Simulation summary

Within r2SCAN, the (10-12) facet of calcium hexafluoroplatinate(IV) (space group P-31c, #163) (2 F termination above 2 F, from the bulk band edges) is found to have a valence band maximum below the vacuum level of 8.6 eV.

Within HSE06, a vacancy on the selenium sublattice in MgZnSe2 (space group Pmn21, #31) (Wyck. 2a, frac. coords. 0 0.38 0.26) (remark: further charges may be stable) is found to have a charge-state transition level (+2/0) referenced to the VBM of 1.69 eV, a charge-state transition level (+2/0) under the CBM of 1.29 eV, a charge-state transition level (0/−2) referenced to the VBM of 2.87 eV and a charge-state transition level (0/−2) under the CBM of 0.11 eV.

The (001) surface of V2FeGe (space group Ama2) (ending in V over Fe and, on the other side, ending in V over Ge) was studied in r2SCAN, where its mean surface excess energy per unit area equals 2.50 J/m2 and its mean tensile surface stress averaged over in-plane directions equals 1.3 N/m.

Within r2SCAN+rVV10, a neutral vacancy on the antimony sublattice in In2SbAs (space group I-42d, #122) (Sb-rich) is found to have a defect formation energy of 2.6 eV.

Within r2SCAN, a random alloy of Zr0.25Hf0.75CuSi2 (space group P4/nmm) is found to have a formation energy per atom of -0.5 eV per atom.

A nitrogen atom occupying a sulfur lattice site in Cd4ZnS5 (space group R3m, #160) (Wyck. 3a, frac. coords. 0 0 0.65) was studied in r2SCAN with HSE06 band edges, where its number of unpaired electrons per defect of charge +2 equals 1, its number of unpaired electrons per defect of charge +1 equals 0.00, its number of unpaired electrons per defect of charge 0 equals 1 and its number of unpaired electrons per defect of charge -1 equals 0.00.

Within r2SCAN with HSE06 band edges, a vacancy on the nitrogen sublattice in lithium azide (space group C2/m, #12) (2d (0, 0.5, 0.5), μi fixed by equilibrium with the decomposition products) is found to have a defect formation energy of the +1 charge state for EF at the valence band edge of -2.80 eV, a defect formation energy of the 0 charge state for EF at the valence band edge of 0.60 eV and a defect formation energy of the -1 charge state for EF at the valence band edge of 4.91 eV.

the ternary skutterudite Rh2Ge3Se3(11-20) surface (Ge2Se2 termination above Rh4Ge2Se2) was studied in r2SCAN, where its work function Φ equals 4.9 eV.